Within transition-state theory on optB88-vdW//r2SCAN+rVV10, the reaction PhSH → SPh* + H* (by S-H scission; PhSH = benzenethiol) on bare (0001) face of ruthenium (1.01 nm² supercell, gas pressure 10 Pa) (remark: r2SCAN+rVV10 missed its lab check on sticking probabilities; the saddle may be that of another motion) is found to have an Arrhenius activation energy referenced to the adsorbed state at 250 °C of 0.08 eV, a log10 k$_{fwd}$ (k$_{fwd}$ in s⁻¹, adsorbed reactant) at 250 °C of 11.7, a log10(k$_{rev}$/s⁻¹) at 250 °C of -1.6 and a log10 of the reactive sticking coefficient at 250 °C of 0.0.

Within rev-vdW-DF2, AlH(N(CH$_{3}$)$_{3}$) on W(110) is found to have a minimum adsorbate–surface Al–W distance of 2.54 angstrom, a minimum adsorbate–surface H–W distance of 1.85 angstrom, an adsorbate Al–N bond length of 2.02 angstrom, an adsorbate C–N bond length of 1.49 angstrom and an adsorbate Al–H bond length of 1.79 angstrom.

the gas-phase dissociation InMe(NH2)2⁺ → InMe(NH2)⁺ + NH2 was studied in ωB97M-V//ωB97X-D3(BJ) (remark: not checked against measurements; a structure keeps a stray imaginary mode), where its E$_{diss}$ at 0 K equals 1.20 eV.

Within ωB97M-V/C-PCM//B3LYP-D4 with no outer waters, the aqueous equilibrium [CeF4(H2O)4] + F⁻ ⇌ [CeF5(H2O)2]⁻ + 2 H2O (remark: the same calculation in ωB97M-V/SMD missed its lab check) is found to have a log K for binding at 25 °C of 18.3.

Within HSE06 ΔSCF on r2SCAN geometries, a Ga atom (neighbours O at 1.77, 1.86, 1.87 and 1.88 Å; nearest metal In at 2.76 Å; 2.41 Å from the defect) at an O vacancy (charge +2; the missing O was bonded to 2 In and 1 Ga; nearest metals In at 2.3 Å, Ga at 2.4 Å, In at 2.4 Å, In at 2.7 Å and Ga at 3.5 Å) in amorphous InGaZnO_x (In/Ga/Zn molar ratio 2/1/1) (remark: not checked against measurements; a learned potential made the glass; includes a lasting rearrangement of the glass; without the cell's charged background, about 0.2 eV higher per unit of positive charge) is found to have a Ga 2p XPS binding energy shift vs. the mean over Ga atoms in the defect-free film of -0.15 eV.

Within r2SCAN-D4/SMD//B3LYP-D4 with 12 explicit outer waters, the complexation equilibrium [Cu(H$_{2}$O)$_{4}$]⁺ + C$_{5}$HF$_{6}$O$_{2}$⁻ ⇄ [Cu(C$_{5}$HF$_{6}$O$_{2}$)(H$_{2}$O)$_{2}$] + 2 H$_{2}$O in water (ligand, in any protonation state: hexafluoroacetylacetonate) (remark: the same calculation in ωB97M-V/SMD missed its lab check; the method's mean absolute error on like measurements is 1.9 log units) is found to have a log K for binding at 25 °C of 5.4.

Mg on C's site in 4H-SiC (space group P63mc) (4H polytype, quasi-cubic (k) C site, neutral, Mg relaxed off the site, like an interstitial beside a vacancy, 1e20 defects/cm³, averaged over directions) was studied in HSE06 (partly with r2SCAN force constants) + T-matrix and Boltzmann transport (remark: the same calculation in r2SCAN missed its lab check; from a small supercell, whose images affect the defect strongly), where its relative lowering of the 300 K lattice thermal conductivity equals 64 % and its 1/κ$_{defective}$ − 1/κ$_{pristine}$ at 300 K equals 3.8 m K/kW.

Within PBE0-D3(BJ)//ωB97X-D3(BJ), the gas-phase ion-pair formation e⁻ + AlMe(CF3) → Al(CF3)⁺ + CH3⁻ + e⁻ (remark: not checked against measurements) is found to have a thermodynamic threshold energy at 0 K of 10.51 eV.

Within LAK on r2SCAN geometries, a Ga atom (bonded to 4 O; 2.93 Å from the defect) at interstitial H (charge -1; as a hydroxyl; nearest metals In at 2.6 Å, In at 2.8 Å, Ga at 2.9 Å, Ga at 3.0 Å and Ga at 3.4 Å) in a-InGaO (In:Ga = 1:2) (remark: such values missed their lab check; a learned potential made the glass; metals trap two of the electrons, and in HSE06 such forms are almost never as stable as charge +1) is found to have a ⁷¹Ga quadrupolar coupling constant C_Q of 15.3 MHz.

Co on Hf's site in monoclinic HfO2 (space group P21/c) (charge -2, spin 3/2, about C1 symmetry, nucleus: O with 2 Hf at 1.97 to 2.06 Å and 1 Co at 2.06 Å, 2.06 Å from the atom with the most spin) was studied in DD-PBE0 on HSE06 geometries, where its ¹⁷O isotropic hyperfine coupling constant equals -13.1 MHz, its b(¹⁷O) in A∥ = a + 2b equals -2.47 MHz, its ¹⁷O quadrupole coupling constant equals 0.58 MHz and its net spin within the atom's Voronoi cell equals 0.043 electrons.

P21/c Hf$_{0.5}$Zr$_{0.5}$O$_{2}$ with 3.12% of the cations replaced by Ce (stress-free, Zr$_{16}$Hf$_{15}$CeO$_{64}$ SQS supercell, one configuration) was studied in r2SCAN+rVV10, where its min(a$_{pc}$, b$_{pc}$, c$_{pc}$) equals 5.124 angstrom, its intermediate edge length of the pseudocubic cell equals 5.221 angstrom and its max(a$_{pc}$, b$_{pc}$, c$_{pc}$) equals 5.284 angstrom.

The band of the Si-Cl stretch of Cl bonded to Si (mixed with the motion of the slab's own bonds; 2 modes per cell) at the reacting site after the step SiH2Cl2(g) → SiH2Cl* + Cl* (at two bonded surface atoms (bare Si and bare Si)) on otherwise H-passivated (110) surface of Si (simulation cell of 1.3 nm²) was studied in PBEsol (remark: not checked against measurements; the product may have lower forms; rough, from few k-points), where its IR intensity per cell summed over both in-plane directions equals 64 km/mol.

A full inhibitor layer of 2,2,6,6-tetramethyl-3,5-heptanedione (enol) (bound by Hthd → C11H19O2* + ½ H2) on bare Mo(110) (1.54 nm² cell, 1.3 molecules per nm²) was studied in RPBE//r2SCAN+rVV10 (remark: r2SCAN+rVV10 missed its lab check on layers' densities and losses), where its average reaction energy per molecule equals -0.54 eV and its energy change on re-adsorption of the most loosely bound inhibitor molecule equals -0.38 eV.

Within HSE06, the Pt interstitial ($\mathrm{Pt_{i}}$) in ZnO (remark: a lower state may be missing; spin-orbit coupling matters here, and is left out; less sure for a partly filled d or f shell; the host's gap may be too narrow; this method missed its lab check) is found to have an ε(+4/+2) − E$_{v}$ of 0.60 eV and an E$_{c}$ − ε(+4/+2) of 1.95 eV.

the reaction HCHO* → HCO* + H* on Ni(111) was studied in harmonic transition-state theory on optB88-vdW//rev-vdW-DF2 (remark: the same calculation in rev-vdW-DF2 missed its lab check on barriers), where its log10 k$_{f}$(200 °C) in s⁻¹ equals 10.2, its log10 k$_{f}$(300 °C) in s⁻¹ equals 10.8, its log10 k$_{f}$(400 °C) in s⁻¹ equals 11.2, its log10 of the reverse reaction rate per site in s⁻¹ at unit coverages and 300 °C equals 6.7 and its log10 of the fraction of gas-phase collisions with the surface that lead to reaction at 300 °C equals 0.0.

Within LAK on r2SCAN geometries, Al-substituted SiGe (F-43m, 0.926% Al occupancy on the Ge site, 2.2×10²⁰ cm⁻³) (ordered alloy, periodic dopants in charge state q = 0, undoped lattice parameters from r2SCAN, w/o SOC) (remark: not checked against measurements) is found to have an energy of the L valley above the CBM (undoped) of 0.450 eV and a L-valley energy shift with respect to the CB edge due to doping of 0.005 eV.